Simulation summary

RPBE on rescaled PBEsol geometries run on Co [Fm-3m], adsorbed atomic C on the (111) surface, unreconstructed, with the B step (close-packed, with a triangular microfacet), on the vicinal (332) surface with terraces 11.3 Å wide, one C per 7.3 Å of step, with C at the step, bonded to 1 Co of the terrace, 1 Co of the step's edge and 2 Co of the step's foot finished: C site moment, m(C) = 0.1 μ_B